Computed values

## tetragonal LiCo2F6 (P42nm, No. 102)
HSE06 results
theoretical band gap: 1.89 eV

## monoclinic Al4(P2S6)3 (C2, No. 5)
r2SCAN with spin–orbit coupling results
valence spin splitting: 10 meV
conduction spin splitting: 3 meV